{"formula": "O adlayer on a monolayer Re film atop Ir on Pd(111) under an imposed strain of -3.5%", "xc": "the mean of r2SCAN and BEEF-vdW", "remark": "may be unconverged", "adsorbate-induced work function change at 1/4 ML [eV]": 0.04}
{"formula": "O* on the Ag(111)-supported Pt monolayer with +3% applied strain", "xc": "the mean of r2SCAN and BEEF-vdW", "remark": "may be unconverged", "adsorbate-induced work function change at 1/4 ML [eV]": -0.10}
{"formula": "oxygen on a monolayer of Ni on Cu on Ni(111) at +4.8% strain", "xc": "the mean of r2SCAN and BEEF-vdW", "remark": "may be unconverged", "adsorbate-induced work function change at 1/4 ML [eV]": 0.71}